Computed values

- β-Si$_3$N$_4$(0001) terminated with 6.0 NH$_2$/nm² and 6.0 NH/nm², etch step (*N)2SiF2 + H(g) → (*N)SiHF2 + *N• (H• breaking the Si-N back bond, from the Si side; once the site has reacted with 1 HF; the site also has a dative bond to *NH2), 1.50 nm² supercell: transition-state theory on HSE06-D3(BJ)//r2SCAN+rVV10 (remark: this method missed its lab check on barriers; a lower path may exist; semilocal DFT tends to lower or remove radicals' barriers) log10 r (r in s⁻¹ per free site) from the gas phase at 1 Torr, 25 °C -7.4, log10 r (r in s⁻¹ per free site) from the gas phase at 1 Torr, 250 °C -2.2, log10 r (r in s⁻¹ per free site) from the gas phase at 1 Torr, 600 °C 0.5
- low-cristobalite SiO$_2$(101) carrying 4.9 single silanol (≡Si–OH) sites per nm², etch step (*CH2)(*O)2SiF + HF(g) → (*CH2)(*O)SiF2 + *OH (HF breaking the Si-O back bond; CH2 in place of one of the site's O neighbours), cell area 1.63 nm²: transition-state theory on rev-vdW-DF2//r2SCAN+rVV10 (remark: r2SCAN+rVV10 missed its lab check on barriers) log₁₀ of the barrier-crossing rate (s⁻¹ per free site) from the gas phase at 250 °C and 1 Torr -6.5, log₁₀ of the barrier-crossing rate (s⁻¹ per free site) from the gas phase at 600 °C and 1 Torr -2.9, log10 k (k in s⁻¹, reaction from the adsorbed state, 25 °C) -13.4, log10 k (k in s⁻¹, reaction from the adsorbed state, 250 °C) -2.2, log10 k (k in s⁻¹, reaction from the adsorbed state, 600 °C) 3.7
- clean Si(001)-2×1, reaction SiHCl3(g) → SiCl3* + H* (dissociative adsorption; SiCl3 goes to the Ge atom and H to the Si atom) at neighbouring atoms of two dimers in one row (bare Si and bare Ge), 2.36 nm² cell: transition-state theory on HSE06-D3(BJ)//r2SCAN+rVV10 (remark: r2SCAN+rVV10 missed its lab check on barriers; the path was followed in a higher electronic state) log10 r (r in s⁻¹ per free site), from the gas phase at 1 Torr and 400 °C 1.9, log10 r (r in s⁻¹ per free site), from the gas phase at 1 Torr and 600 °C 1.8, log10 r (r in s⁻¹ per free site), from the gas phase at 1 Torr and 800 °C 1.8, log10 r (r in s⁻¹ per free site), from the gas phase at 1 Torr and 1000 °C 1.8, log10 of the surface reaction rate constant in s⁻¹, starting from the adsorbed state, at 400 °C 8.7, log10 of the surface reaction rate constant in s⁻¹, starting from the adsorbed state, at 600 °C 9.4
- otherwise H-covered GaN(0001), reaction GaCl3(g) + NH2* → NH(GaCl2)* + HCl(g) (exchange with a surface group; the two bonds swap partners) at a surface Ga atom, H on three top atoms in four, a neighbouring Ga bears H, 1.05 nm² cell: transition-state theory on ωB97M-V//r2SCAN+rVV10 (remark: not checked against measurements; the products lie above the transition state; the surface rearranged as it relaxed) log10 r (r in s⁻¹ per free site), from the gas phase at 1 Torr and 900 °C 4.3, log10 r (r in s⁻¹ per free site), from the gas phase at 1 Torr and 1100 °C 4.0, log10 of the surface reaction rate constant in s⁻¹, starting from the adsorbed state, at 700 °C 3.7, log10 of the surface reaction rate constant in s⁻¹, starting from the adsorbed state, at 900 °C 5.3, log10 of the surface reaction rate constant in s⁻¹, starting from the adsorbed state, at 1100 °C 6.5
- Si(110), with one H on each top Si atom, etch step (*Si)(*SiH)2SiH + H2(g) → (*SiH)2SiH2 + *SiH (H2 breaking the Si-Si back bond), 1.25 nm² cell: transition-state theory on RPBE//r2SCAN+rVV10 (remark: r2SCAN+rVV10 missed its lab check on barriers) log₁₀ of the barrier-crossing rate (s⁻¹ per free site) from the gas phase at 25 °C and 1 Torr -42.5, log₁₀ of the barrier-crossing rate (s⁻¹ per free site) from the gas phase at 250 °C and 1 Torr -22.3, log₁₀ of the barrier-crossing rate (s⁻¹ per free site) from the gas phase at 600 °C and 1 Torr -11.5
- monolayer MoS2, with one top S in 16 missing, etch step CCl4(g) → CCl3 (near the surface, with no covalent bond to it) + Cl (on 3 Mo) (CCl4 breaking its C-Cl bond), 1.40 nm² supercell: transition-state theory on r2SCAN+rVV10 (remark: not checked against measurements; the path was followed in a higher electronic state) log10 r (r in s⁻¹ per free site) from the gas phase at 1 Torr, 25 °C 0.7, log10 r (r in s⁻¹ per free site) from the gas phase at 1 Torr, 250 °C 1.2, log10 r (r in s⁻¹ per free site) from the gas phase at 1 Torr, 600 °C 1.6, log10 of the surface reaction rate constant in s⁻¹ at 25 °C, from the adsorbed state 5.5, log10 of the surface reaction rate constant in s⁻¹ at 250 °C, from the adsorbed state 8.4, log10 of the surface reaction rate constant in s⁻¹ at 600 °C, from the adsorbed state 9.9
- Ge(111)-Cl surface, reaction SiH3(g) + Cl* → SiH3Cl(g) (abstraction by a radical) at a surface Ge atom, 1.25 nm² supercell: transition-state theory on HSE06-D3(BJ)//r2SCAN+rVV10 (remark: r2SCAN+rVV10 missed its lab check on barriers) log10 r (r in s⁻¹ per free site), from the gas phase at 1 Torr and 300 °C 4.0, log10 r (r in s⁻¹ per free site), from the gas phase at 1 Torr and 400 °C 4.0, log10 r (r in s⁻¹ per free site), from the gas phase at 1 Torr and 500 °C 4.1, log10 of the surface reaction rate constant in s⁻¹, starting from the adsorbed state, at 300 °C 11.2
- hydrogen-terminated 4H-SiC (0001) with bilayer-height steps, reaction SiH2Cl2(g) + H* → SiH2Cl* + HCl(g) (exchange with a surface group; the two bonds swap partners) at a surface C atom at a step's edge, 2.62 nm² supercell: transition-state theory on r2SCAN+rVV10 (remark: not checked against measurements) log10 r (r in s⁻¹ per free site), from the gas phase at 1 Torr and 1100 °C -8.0, log10 r (r in s⁻¹ per free site), from the gas phase at 1 Torr and 1350 °C -6.1, log10 r (r in s⁻¹ per free site), from the gas phase at 1 Torr and 1600 °C -4.7